First-principles data

Crystal & Symmetry & System & Method & Remark & Result \\
\hline
MgInAlO$_4$ & R3m, no. 160 & - & mBJ & - & hole mass (harmonic mean over directions) 3.024 m_e \\
InGa$_2$N$_3$ & Cm, no. 8 & (100) biaxial strain, ε = -2% & PBE & - & hole mass (harmonic mean over directions) 0.214 m_e; energy relative to the unstrained cell 11.80 meV/atom; mean in-plane stress, positive in tension -7.259 GPa \\
Hf2ZrTiO8 & I-42m & +0.8% uniaxial strain along [100] & GLLB-SC & doubtful & hole mass (harmonic mean over directions) 2.139 m_e \\
calcium dichloride (CaCl$_2$) & - & two-dimensional structure, ΔL/L$_0$ = +3% along the in-plane direction orthogonal to a shortest lattice vector, other dimensions clamped & LDA & doubtful & hole mass (harmonic mean over directions) 3.118 m_e \\
ordered WSe$_{1.75}$Te$_{0.25}$ & Cm, no. 8 & - & PBE+D3(BJ) & - & hole mass (harmonic mean over directions) 0.899 m_e \\
Na$_4$AlVO$_6$ & F222, no. 22 & - & LDA & doubtful & hole mass (harmonic mean over directions) 3.567 m_e \\
Cs$_4$BaBr$_6$ & R$\bar{3}$c, no. 167 & - & PBEsol & doubtful & hole mass (harmonic mean over directions) 3.056 m_e \\
In2Ga2AlN5 & Imm2 & +2% biaxial strain in the (001) plane, other dimensions held & PBEsol & - & hole mass (harmonic mean over directions) 0.233 m_e; energy relative to the unstrained cell 10.73 meV/atom; mean in-plane stress, positive in tension 6.692 GPa \\
YGe$_2$SbTe$_5$ & P3m1, no. 156 & - & LDA & - & hole mass (harmonic mean over directions) 0.114 m_e \\
ScCu$_2$InO$_4$ & P$\bar{3}$m1, no. 164 & - & mBJ & doubtful & hole mass (harmonic mean over directions) 2.215 m_e \\
ordered GeSe$_{0.5}$Te$_{0.5}$ & Cm, no. 8 & (010) biaxial strain, ε = +2% & GLLB-SC & - & hole mass (harmonic mean over directions) 0.284 m_e \\
cubic aluminum trifluoride & - & (001) biaxial strain, ε = -2% & r2SCAN+D3(BJ) & doubtful & hole mass (harmonic mean over directions) 2.246 m_e \\
Mg$_5$Zn$_2$O$_7$ & I4/mmm, no. 139 & -2.4% strain applied along the [001] axis & PBE & - & hole mass (harmonic mean over directions) 0.901 m_e; energy relative to the unstrained cell 3.932 meV/atom; uniaxial stress, positive in tension -5.417 GPa \\
Ba$_2$ZrPbO$_6$ & I4/m, no. 87 & (001) biaxial strain, ε = -0.8% & PBEsol & doubtful & hole mass (harmonic mean over directions) 2.941 m_e \\
diyttrium trichloride (Y$_2$Cl$_3$) & C2/m, no. 12 & - & AM05 & - & hole mass (harmonic mean over directions) 3.083 m_e \\
PbGeSSe & Pmc2$_1$, no. 26 & (010) biaxial strain, ε = -0.5% & LAK & doubtful: it relaxed to a cell whose proportions differ from the given one's by over 8% & hole mass (harmonic mean over directions) 1.335 m_e; energy relative to the unstrained cell 0.159 meV/atom; mean in-plane stress, positive in tension -0.190 GPa \\
germanous oxide (GeO) & - & two-dimensional structure & revPBE & - & hole mass (harmonic mean over directions) 1.842 m_e \\
ordered W$_{0.25}$Mo$_{0.75}$SSe & P3m1, no. 156 & (0001) biaxial strain, ε = -2% & r2SCAN+D3(BJ) & - & hole mass (harmonic mean over directions) 1.187 m_e; energy relative to the unstrained cell 13.28 meV/atom; mean in-plane stress, positive in tension -5.605 GPa \\
magnesium orthogermanate (Mg$_2$GeO$_4$) & P$\bar{3}$m1, no. 164 & +0.8% strain applied along the [11$\bar{2}$0] axis & PBE & - & hole mass (harmonic mean over directions) 4.481 m_e; energy relative to the unstrained cell 0.213 meV/atom; uniaxial stress, positive in tension 0.948 GPa \\
gallium monosulfide (GaS) & R$\bar{3}$m, no. 166 & (0001) biaxial strain, ε = -1.2% & PBE+D3(BJ) & - & hole mass (harmonic mean over directions) 0.400 m_e; energy relative to the unstrained cell 2.884 meV/atom; mean in-plane stress, positive in tension -1.638 GPa \\
defect chalcopyrite mercury gallium sulfide & - & +2% strain applied along the [001] axis & PBE+D3(BJ) & - & hole mass (harmonic mean over directions) 0.402 m_e \\
BiLiOS & P4/nmm, no. 129 & - & vdW-DF-cx & doubtful & hole mass (harmonic mean over directions) 0.946 m_e \\
2H-stannic sulfide & P$\bar{3}$m1, no. 164 & (0001) biaxial strain, ε = +0.8% & GLLB-SC & - & hole mass (harmonic mean over directions) 0.556 m_e \\
ordered KTa$_{0.5}$Nb$_{0.5}$O$_3$ & P4/mmm, no. 123 & - & PBEsol & doubtful & hole mass (harmonic mean over directions) 1.441 m_e \\
W$_2$MoO$_9$ & P$\bar{3}$m1, no. 164 & biaxially strained by +2.4% in the (11$\bar{2}$0) plane, cell otherwise fixed & PBEsol & doubtful & hole mass (harmonic mean over directions) 1.762 m_e \\
Pb3TiZr2O9 & Cmmm & at 12 GPa & r2SCAN+rVV10 & doubtful & hole mass (harmonic mean over directions) 0.458 m_e \\
ferroelectric LiNbO3 & R3c & -1.5% biaxial strain in the (0001) plane & SCAN & - & hole mass (harmonic mean over directions) 1.780 m_e \\
Pb$_2$AsTaS$_6$ & C2/m, no. 12 & - & PBE & doubtful & hole mass (harmonic mean over directions) 0.424 m_e \\
LaYAl$_2$O$_6$ & R32, no. 155 & biaxially strained by -1.5% in the (0001) plane, cell otherwise fixed & LAK & - & hole mass (harmonic mean over directions) 1.689 m_e; energy relative to the unstrained cell 8.774 meV/atom; mean in-plane stress, positive in tension -8.465 GPa \\
aluminum orthoniobate (AlNbO$_4$) & Pbcn, no. 60 & - & LDA & - & hole mass (harmonic mean over directions) 1.421 m_e \\
MgSnO2 & P4mm & - & rev-vdW-DF2 & - & hole mass (harmonic mean over directions) 1.718 m_e \\
ordered Sn$_{0.2}$Si$_{0.8}$C & I$\bar{4}$, no. 82 & - & PBEsol & - & hole mass (harmonic mean over directions) 0.477 m_e; shear modulus (Hill average) 159.9 GPa; Young's modulus (Hill average) 379.6 GPa; elastic constant C11 382.3 GPa; elastic constant C12 93.12 GPa \\